| Crystal | System | Method | Remark | Result |
|---|---|---|---|---|
| displacement of 2 H₂O from aqueous [Ru(H₂O)₆]³⁺ by one C₂H₃O₃⁻ anion to form [Ru(C₂H₃O₃)(H₂O)₄]²⁺ | ligand, in any protonation state: glycolate | PBE0-D3(BJ)/SMD//B3LYP-D4 with 12 explicit outer waters | the same calculation in ωB97M-V/SMD missed its lab check; the method's mean absolute error on like measurements is 2.2 log units | log₁₀ K_bind (25 °C) 6.7 |
| reaction [Cu(H₂O)₆]²⁺ + C₆H₅O₇³⁻ ⇌ [Cu(C₆H₅O₇)(H₂O)₃]⁻ + 3 H₂O in aqueous solution | ligand, in any protonation state: citrate | PBE0-D3(BJ)/SMD//B3LYP-D4 with 12 explicit outer waters | the same calculation in ωB97M-V/SMD missed its lab check; the method's mean absolute error on like measurements is 2.2 log units | log₁₀ K_bind (25 °C) 15.9 |
| substitution of NH₃ for H₂O in aqueous [Pd(NH₃)₂(H₂O)₂]²⁺ to form [Pd(NH₃)₃(H₂O)]²⁺ | - | PBE0-D3(BJ)/SMD//B3LYP-D4 with no outer waters | the same calculation in ωB97M-V/SMD missed its lab check; the method's mean absolute error on like measurements is 8.8 log units | log₁₀ K_bind (25 °C) 12.5 |
| the aqueous equilibrium [Au(H2O)4]³⁺ + C3H4N2 ⇌ [Au(C3H4N2)(H2O)3]³⁺ + H2O | ligand, in any protonation state: pyrazole | r2SCAN-D4/SMD//B3LYP-D4 with 12 explicit outer waters | the same calculation in ωB97M-V/SMD missed its lab check; the method's mean absolute error on like measurements is 1.9 log units | log₁₀ K_bind (25 °C) 9.3 |
| formation of [In(CH₃N₅)(OH)(H₂O)₄]²⁺ from [In(H₂O)₆]³⁺ and CH₂N₅⁻ in aqueous solution with release of H₂O | ligand, in any protonation state: 5-aminotetrazolate | ωB97M-V/SMD//B3LYP-D4 with 12 explicit outer waters plus a DLPNO-CCSD(T) correction found without them | the same calculation in ωB97M-V/SMD missed its lab check; the method's mean absolute error on like measurements is 2.3 log units | log₁₀ K_bind (25 °C) 4.6 |
| [Cu(H₂O)₆]²⁺ + SO₃²⁻ = [Cu(SO₃)(H₂O)₃] + 3 H₂O (aqueous) | ligand, in any protonation state: sulfite | PBE0-D3(BJ)/SMD//B3LYP-D4 with no outer waters | the same calculation in ωB97M-V/SMD missed its lab check; the method's mean absolute error on like measurements is 8.8 log units | log₁₀ K_bind (25 °C) 22.0 |
| solution equilibrium [Bi(H₂O)₈]^3+ + C₂H₇NO <=> [Bi(C₂H₈NO)(OH)(H₂O)₅]^3+ + 2 H₂O with water as the solvent | ligand, in any protonation state: ethanolamine | LC-ωPBE-D3(BJ)/SMD//B3LYP-D4 with no outer waters | the same calculation in ωB97M-V/SMD missed its lab check; the method's mean absolute error on like measurements is 8.8 log units | log₁₀ K_bind (25 °C) 8.3 |
| formation of [Ga(HS)(H₂O)₅]²⁺ from [Ga(H₂O)₆]³⁺ and HS⁻ in aqueous solution with release of H₂O | ligand, in any protonation state: sulfide | ωB97M-V/SMD//B3LYP-D4 with 12 explicit outer waters | this method missed its lab check; the method's mean absolute error on like measurements is 1.8 log units | log₁₀ K_bind (25 °C) 5.5; standard Gibbs free energy of reaction at 25 °C -31.2 kJ mol⁻¹ |
| the aqueous equilibrium [Co(H2O)6]²⁺ + CH2N5⁻ ⇌ [Co(CH2N5)(H2O)5]⁺ + H2O | ligand, in any protonation state: 5-aminotetrazolate | r2SCAN-D4/SMD//B3LYP-D4 with no outer waters | the same calculation in ωB97M-V/SMD missed its lab check; the method's mean absolute error on like measurements is 8.8 log units | log₁₀ K_bind (25 °C) 5.9 |
| aqueous equilibrium [Zn(H2O)6]²⁺ + C2H4O7P2⁴⁻ ⇌ [Zn(C2H4O7P2)(H2O)4]²⁻ + 2 H2O | ligand, in any protonation state: 1-hydroxyethane-1,1-diphosphonate | ωB97M-V/SMD//B3LYP-D4 with 12 explicit outer waters | this method missed its lab check; the method's mean absolute error on like measurements is 1.8 log units | log₁₀ K_bind (25 °C) 16.5; standard Gibbs free energy of reaction at 25 °C -94.0 kJ mol⁻¹ |
| the aqueous equilibrium [Cu(H2O)6]²⁺ + NH2OH ⇌ [Cu(NH2OH)(H2O)5]²⁺ + H2O | ligand, in any protonation state: hydroxylamine | PBE0-D3(BJ)/SMD//B3LYP-D4 with no outer waters | the same calculation in ωB97M-V/SMD missed its lab check; the method's mean absolute error on like measurements is 8.8 log units | log₁₀ K_bind (25 °C) 6.2 |
| displacement of 2 H₂O from aqueous [Ga(H₂O)₆]³⁺ by one C₂H₂O₂S²⁻ ion to form [Ga(C₂H₂O₂S)(H₂O)₄]⁺ | ligand, in any protonation state: thioglycolate | DLPNO-CCSD(T)/CBS//B3LYP-D4 plus ωB97M-V/SMD solvation with no outer waters | the same calculation in ωB97M-V/SMD missed its lab check; the method's mean absolute error on like measurements is 9.5 log units | log₁₀ K_bind (25 °C) 39.1 |